crystal, space group, case, functional, remark, ΔE_sub [eV]
InBNSb, R3m, "C-on-N substitution (CN), on 1 of 7 sublattice sites", PBE, doubtful: it includes the strain energy of another functional's geometry, 1.38
SnTiS4, P3m1, "In-on-Sn substitution (InSn), on 1 of 4 sublattice sites", LDA, doubtful: it includes the strain energy of another functional's geometry, 0.61